First-principles data

Calculations on an isolated O adatom on the bare TaC(100) surface with r²SCAN+rVV10 (remark: this method missed its lab check on barriers) yield a hopping diffusion barrier in the easiest direction of 1.317 eV.